We ran r²SCAN on Mg2Ti2C (space group #164) and found that its K0 is 84 GPa.
In the lab, GaBr3 (phase not stated) shows a formation enthalpy of -92.4 kcal/mol (298 K). We ran r²SCAN+D4 on GaBr3 (space group #23) and found that its ΔHf is -0.91 eV/atom.
When Cs4RbBr5 (space group #166) is calculated with r²SCAN, harmonic, the lowest Γ-point optical phonon frequency (r2SCAN, negative if imaginary) is 36 cm⁻¹, the highest Γ-point phonon frequency without LO-TO splitting (r2SCAN) is 92 cm⁻¹, the DFT (r2SCAN) frequency of the lowest-lying period-doubling lattice mode (imaginary taken as negative) is 20 cm⁻¹, the largest imaginary phonon frequency (r2SCAN, given as negative, 0 if none) is 0 cm⁻¹, the upper limit of the r2SCAN phonon spectrum is 112 cm⁻¹ and the average phonon frequency ⟨ω⟩ calculated with r2SCAN is 61 cm⁻¹.
When tetragonal PtO is calculated with r²SCAN, the net magnetization is 0.00 μB per atom.
When Cu2FeTiS4 (space group #115) is calculated with r²SCAN, the ΔHf is -0.75 eV/atom.
As measured, Cr3Si (Pm-3n) has a density of 6430 kg/m³ (A15). We ran r²SCAN on Cr3Si (space group #223) and found that its calculated density is 6.67 g/cm³, its ΔE vs. competing phases is -17 meV/atom, its cohesive energy Ec is 3.94 eV/atom and its density of states at the Fermi level is 0.58 per eV per atom.
We ran HSE06+D3 on Cu2BI5 (space group #5) and found that its computed direct band gap is 3.38 eV, its calculated density is 5.56 g/cm³ and its ΔE vs. competing phases is 34 meV/atom.
We ran GGA-PBE on CsCuS (space group #62) and found that its computed electronic band gap is 1.66 eV.
When CaMg9O10 (space group #47) is calculated with GGA-PBEsol, the net magnetization is 0.00 μB per atom.
When BeMnSiO4 (space group #7) is calculated with r²SCAN+U, the average volume per atom is 10.8 Å3/atom.
We ran GGA-PBE on Ti5Nb4Ga (space group #166) and found that its average volume per atom is 17.1 Å3/atom.
When GdAg6In (space group Fm-3m) is calculated with r²SCAN, the net magnetization is 0.00 μB per atom.